Simulation summary

Formula & System & Functional & Remark & Result \\
\hline
reaction Co(acac)2* + H* → Co(acac)* + Hacac* on Co/Si-terminated CoSi2(110) & Hacac: acetylacetone (enol), acac: acetylacetonate & harmonic transition-state theory on optB88-vdW//rev-vdW-DF2 & the same calculation in rev-vdW-DF2 missed its lab check on barriers; a lower path, on which other bonds change too, may exist; only an estimate, as no saddle converged & lg(k_f/s⁻¹) at 200 °C, site-normalised, unit coverages -9.0; lg(k_f/s⁻¹) at 300 °C, site-normalised, unit coverages -5.1; lg(k_f/s⁻¹) at 400 °C, site-normalised, unit coverages -2.3; log10 of the reverse rate constant in s⁻¹ at 300 °C, per site at unit coverages -11.8 \\
reaction Ti(N(CH3)2)2Cl2* → Ti(N(CH3)2)2Cl* + Cl* on Al-terminated γ-TiAl(110) precovered with 7.3 CH3 per nm² & surface cell area 1.37 nm² & harmonic transition-state theory on RPBE//rev-vdW-DF2 & the surface itself rearranges; the layer rearranges into a lower form than its reference; an adsorbed state may be short-lived; the barrier may be far too high, as the path may not begin at the reactant's lowest pose; counts from the reactant's rearranged layer; may be too fast, as any rise to the separated fragments isn't counted; the reactant is unbound in this method, so this means little & log10 of the forward rate constant in s⁻¹ at 200 °C -3.8; log10 of the forward rate constant in s⁻¹ at 300 °C -1.1; log10 of the forward rate constant in s⁻¹ at 400 °C 0.8 \\
the reaction Hf(MeCp)2* + H* → Hf(MeCp)* + MeCpH* on Hf/N-terminated HfN(100) & MeCpH: 1-methylcyclopentadiene & harmonic transition-state theory on RPBE//rev-vdW-DF2 & only an estimate, as no saddle converged & lg(k_f/s⁻¹) at 200 °C, site-normalised, unit coverages -1.7; lg(k_f/s⁻¹) at 300 °C, site-normalised, unit coverages 0.9; lg(k_f/s⁻¹) at 400 °C, site-normalised, unit coverages 2.7; log10 of the reverse rate constant in s⁻¹ at 300 °C, per site at unit coverages 6.3 \\
the reaction (CH3)2NNH2* → N(CH3)2* + NH2* on Ir(111) precovered with 1.9 (MeCp) per nm² & 1.61 nm² cell & harmonic transition-state theory on optB88-vdW//rev-vdW-DF2 & the same calculation in rev-vdW-DF2 missed its lab check on clean surfaces' barriers; may be too fast, as any rise to the separated fragments isn't counted & log10 of the forward rate constant in s⁻¹ at 200 °C 9.5; log10 of the forward rate constant in s⁻¹ at 300 °C 10.0; log10 of the forward rate constant in s⁻¹ at 400 °C 10.3 \\